Calculated properties

At the optB88-vdW level, Bi substituting for Ta in TaNb3Mo (space group P-1) (1 in 6) (remark: doubtful: it includes the strain energy of another functional's geometry) shows an energy of substitution of 1.53 eV.

At the DFT-PBEsol level, Si_Ge in Ni2GeO4 (space group I4_1/amd) (1 in 4) shows a net μ_spin per cell of 16 μB and a max. atomic spin moment m_s of 1.543 μB.

According to DFT-r2SCAN, a neutral V-on-Cr antisite in V2CrGaO6 (space group R3) (40-atom cell) has a net μ_spin per cell of 5 μB and a max. atomic spin moment m_s of 2.437 μB.

At the DFT-r2SCAN level, a vanadium atom occupying a Ga lattice site in GaAs (1 in 16) shows an energy of substitution of 0.78 eV.

At the DFT-PBEsol level, rock-salt ScSe (space group Fm-3m) shows a cell length a of 5.396 angstrom. Experimentally, it has a = 5.398 Å (NaCl type, 298 K).

According to rVV10, a two-dimensional (2D) nanosheet of TaFeTe2 (space group P3m1) (3 layers) has a vacuum work function of 4.48 eV.

At the PET-OMAD-S (machine-learned potential) level, SbP3S6 (space group Pmc2_1) (remark: doubtful: it includes the strain energy of another functional's geometry) shows an energy relative to the composition-weighted average of Sb2S3 and P2S3 in their Pnma forms of 29.13 meV atom⁻¹.

At the DFT-r2SCAN level, Hf8Al2C3N3 (space group P-3m1) shows a cell length a of 3.247 angstrom and a cell length c of 24.68 angstrom.

According to DFT-PBEsol, the (110) surface of Ir4Co (space group I4/m) (12.6 Å film) has a total magnetic moment per atom of 0.31 μB per atom.

At the DFT (LDA) level, Ca substituting for Mg in MgSc2CSn (space group P2/m) (1 in 6) (remark: doubtful: it includes the strain energy of another functional's geometry) shows an energy of substitution of -0.15 eV.

At the DFT-HSE06 level, the (010) surface of RbKAu2 (space group Amm2) (4.7 Å film) shows an IP of 1.89 eV.

According to DFT-PBEsol, a neutral S-on-Pb antisite (site 3 of 3) in Pb3Zn2S5 (space group Cm) (30-atom cell, from the pure elements) has an E_form of 2.06 eV.